DFT results

Q: What does DFT-PBE give for 4H hexagonal Ag(0001) (7.2 Å film)?
A: The work function is 4.45 eV.
As measured, Ag (Fm-3m) has a work function of 4.3 eV (bulk).